Li2Pt3SN8 [R-3m]
functional: PET-MAD-S 1.6 (machine-learned potential)
energy of formation: 0.66 eV per atom

Cu₆Br₂FI₃ [P31m, trigonal]
functional: GFN1-xTB (tight binding)
bulk modulus: 48 GPa

silica [P1, triclinic]
functional: GGA-PBEsol
lattice constant a: 4.938 Å
lattice constant b: 7.112 Å
lattice constant c: 7.118 Å

Sn₂PbGeSi₈ [Cm, monoclinic]
functional: r2SCAN meta-GGA
remark: doubtful: it includes the strain energy of another functional's geometry
energy of formation: 0.18 eV per atom